PET-MAD-S 1.6 (machine-learned potential) run on Pt6LaGe3Si in P-6m2, neutral vacant Ge site, 33-atom cell, μi = μi(pure element) finished: formation energy = 1.0 eV
PBEsol run on Ga3In2PAs4(010) surface in Imm2, d_slab = 10.2 Å finished: electron affinity = 4.4 eV
MACE-MPA-0 (machine-learned potential) run on Cs4CrTe4 in I-42m, (110) surface, 5.3 Å film finished: surface energy = 0.2 J/m²
PBEsol run on Ce4TeSe3F4 in I4mm finished: density = 7.032 g/cm³, mean distance to the nearest neighbour = 2.687 Å, lattice constant a = 5.698 Å, lattice constant c = 14.56 Å, mean distance from Te to its 13 nearest neighbours = 3.296 Å, mean distance from Se to its 13 nearest neighbours = 3.266 Å
PBEsol run on Fe2HfB2 in I4/mmm, neutral vacant Fe site, 40 atoms per supercell finished: density of states within about 0.4 eV of the Fermi level = 0.650 states/eV per atom, spin polarisation near the Fermi level = -13.06 %, net spin moment of the cell = 3.961 μB, largest spin moment on one atom = 1.503 μB
LDA run on Ti6Zr2Si7Ge in Cm, neutral antisite Zr on the Ti sublattice (site 3 of 5), 32 atoms per supercell finished: density of states within about 0.4 eV of the Fermi level = 0.396 states/eV per atom
PBEsol run on ordered Sr0.5Ca0.5Te2(100) surface in P4/nbm, d_slab = 10.3 Å finished: calculated band gap = 1.0 eV
TASK run on Cd4MgS2Se3 in Cm finished: calculated widest gap near the Fermi level = 2.344 eV, calculated gap between filled and empty levels = 2.344 eV
r²SCAN-L run on Y3LaO6 in R3, Hf replacing La, site fraction 1/4 finished: net spin moment of the cell = 0.999 μB, largest spin moment on one atom = 0.361 μB
MACE-MPA-0 (machine-learned potential) run on HfTiVTa2C5 in Pm finished: volume = 11 Å³ per atom
r²SCAN+SOC run on TaNb7N5 in Amm2 finished: density of states within about 0.4 eV of the Fermi level = 0.508 states/eV per atom
HSE06 run on CuPt2Y(100) surface in I4/mmm, d_slab = 6.1 Å finished: calculated band gap = 0.0 eV